Computed values

At the r2SCAN meta-GGA level, CrTiTaO6 (space group P42nm) shows a magnetic moment of 0.00 μB per atom.
According to r2SCAN meta-GGA, Mn3O5(OH) (space group #62) has a magnetic moment of 0.00 μB per atom.
According to r2SCAN meta-GGA, Ca2ZnN (space group #63) has a magnetic moment of 0.00 μB per atom.
At the r2SCAN meta-GGA level, BaHgS2 (space group #26) shows a magnetic moment of 0.00 μB per atom.
At the r²SCAN+rVV10 level, Tm5Hg2Te2 (space group #64) (remark: 4f moments left out) shows a magnetic moment of 0.10 μB per atom.
At the r²SCAN+rVV10 level, Ca2Sc2Sn2O (space group I4/mmm) shows a magnetic moment of 0.00 μB per atom.
According to r2SCAN meta-GGA, La2Ga2Pb3 (space group #12) has a magnetic moment of 0.00 μB per atom.
According to r²SCAN+rVV10, LiLa3Ti4O12 (space group #8) (remark: the magnetic order is undecided) has a magnetic moment of 0.00 μB per atom.
At the r²SCAN+U level, UMoO5 (space group #54) shows a magnetic moment of 0.00 μB per atom.
At the HSE06+D3 level, Ge3As2O9 (space group #176) shows a magnetic moment of 0.00 μB per atom.
At the vdW-DF3-opt2 level, Y4NCl5 (space group C2/m) shows a magnetic moment of 0.00 μB per atom.
According to r²SCAN+rVV10, Li2ZnSiTe4 (space group I-4) has a magnetic moment of 0.00 μB per atom.
According to r2SCAN meta-GGA, CaIr2Al10 (space group Cmcm) has a magnetic moment of 0.00 μB per atom.
At the r²SCAN+rVV10 level, NaZn4As3 (space group #166) shows a magnetic moment of 0.00 μB per atom.
At the r2SCAN meta-GGA level, cubic Pt3Al shows a magnetic moment of 0.00 μB per atom.
According to r²SCAN+rVV10, Y4Te2SeS4 (space group C2/m) has a magnetic moment of 0.00 μB per atom.
According to r²SCAN+rVV10, SrCd2ZnSe4 (space group #82) has a magnetic moment of 0.00 μB per atom.
At the r²SCAN+rVV10 level, NaTl3Th2Te6 (space group #12) shows a magnetic moment of 0.00 μB per atom.
At the r2SCAN meta-GGA level, CaC2O4 (space group #53) shows a magnetic moment of 0.00 μB per atom.
According to r²SCANh, double perovskite Sr2AlTaO6 has a magnetic moment of 0.00 μB per atom.
According to r2SCAN meta-GGA, V4Ru5Zn (space group #166) (remark: the magnetic order is undecided) has a magnetic moment of 0.11 μB per atom.
At the r²SCAN+rVV10 level, SrTi(BO3)2 (space group #148) shows a magnetic moment of 0.00 μB per atom.
According to r²SCAN+rVV10, Ag2Sn2Te3 (space group #14) has a magnetic moment of 0.00 μB per atom.
At the r²SCANh level, hexagonal Li2O2 (space group P63/mmc) shows a magnetic moment of 0.00 μB per atom.
According to r2SCAN meta-GGA, Ag2CdSnTe3S (space group Cm) has a magnetic moment of 0.00 μB per atom.
According to r2SCAN meta-GGA, Li2HfN2 (space group #164) has a magnetic moment of 0.00 μB per atom.
According to r²SCAN+rVV10, Cu2HgSiSe3S (space group Cm) has a magnetic moment of 0.00 μB per atom.
According to r²SCAN+rVV10, Cu2HgGeSeS3 (space group #8) has a magnetic moment of 0.00 μB per atom.
At the r2SCAN meta-GGA level, SrGa2O4 (space group #14) shows a magnetic moment of 0.00 μB per atom.
At the r²SCAN+rVV10 level, Pd5InSe2 (space group #139) shows a magnetic moment of 0.00 μB per atom.
At the r2SCAN meta-GGA level, LiCaMgSiN3 (space group #12) shows a magnetic moment of 0.00 μB per atom.
At the r2SCAN meta-GGA level, TbTiO3F (space group #14) (remark: 4f moments left out) shows a magnetic moment of 0.00 μB per atom.